Computed values

According to DD-PBE0 on HSE06 geometries, the Ga-Ga pair (Ga_Zr–Ga_Zr) in monoclinic ZrO2 (charge -1, spin 1/2, about C1 symmetry, nucleus: Zr with 7 O at 2.03 to 2.29 Å, 2.2 Å from the atom with the most spin) (remark: this charge is never the stable one) has a quadrupole coupling eQVzz/h of ⁹¹Zr of 31.5 MHz and a net spin on the atom (in its Voronoi cell) of -0.007 electrons.